Formula & Space group & Theory & Result \\
\hline
FePt$_6$Al & P4/mmm & r2SCAN & atomic volume 14.7 Å³ per atom \\
CsK2TiF6 & P21/c & r²SCAN+U shifted to the HSE06 gap & direct absorption edge (α = 1 μm⁻¹) 7.90 eV; calculated E$_{onset}$ − E$_g$ 4.62 eV; direct absorption edge (α = 10 μm⁻¹) 8.14 eV; direct-transition absorption coefficient α(589 nm) 0.00 per μm; ideal PCE at 0.5 μm absorber thickness (direct transitions only) 0.1 % \\